First-principles data

According to PBE, a thin film exposing the (110) face of InBi (around 10 angstroms thick, outermost bismuth swapped out for arsenic) has a computed band gap of 0.16 eV.

Experiment gives bulk CdSnO3 (ilmenite, R-3) a band gap of 3.07 eV. At the PBEsol level, the (112̄0) ilmenite CdSnO₃ surface in R3̄ (8.2 Å thick film) shows a computed band gap of 1.24 eV.

According to HSE06@PBE, YAlO3 in R32 has a computed band gap of 5.91 eV.

In the lab, Ir (fcc, Fm-3m) shows a band gap of 0 eV (a metal, no gap). According to PBE, Ir in Cmcm has a computed band gap of 0.00 eV.

At the HSE06@PBE level, a thin film exposing the (110) face of GaP (with a thickness of about 10 Å) shows a computed band gap of 1.57 eV.

At the HSE06+D3(BJ)-ATM level, a thin film exposing the (112̄0) face of MgZnSe₂ (approximately 8 Å thick, {110} in cubic notation, with oxygen replacing the outermost selenium) shows a computed band gap of 2.72 eV.

According to mBJ, Ca3NAs in Pnma has a computed band gap of 1.59 eV.

According to PBE, the (112̄0) ScYAlN₃ surface in P3m1 (4.7 Å thick film) has a computed band gap of 0.63 eV.

At the PBE0+D3(BJ) level, the (112̄0) HgZnO₂ surface in P3m1 (6.8 Å thick film) shows a computed band gap of 3.08 eV.

At the HSE06 level, WSTe in R3m shows a computed band gap of 0.96 eV.

According to HSE06, Sc₄MgZnO₈ in F4̄3m has a computed band gap of 5.44 eV.

At the LDA level, the (112̄0) GaAlPSb surface in P3m1 (6.1 Å thick film) shows a computed band gap of 0.35 eV.

According to PBE, the (101̄0) TaTiB₂ surface in R3̄m (3.7 Å thick film) has a computed band gap of 0.00 eV.

At the HSE06@PBE level, the (100) Zn₅Se₃Te₂ surface in Imm2 (6.2 Å thick film) shows a computed band gap of 2.62 eV.

At the HSE06 level, an ultrathin sheet of Zr₂N₂ClBr in R3m (1-layer slab) shows a computed band gap of 2.79 eV.

At the HSEsol level, Sc₃Al₂N₅ in R3̄m shows a computed band gap of 1.45 eV.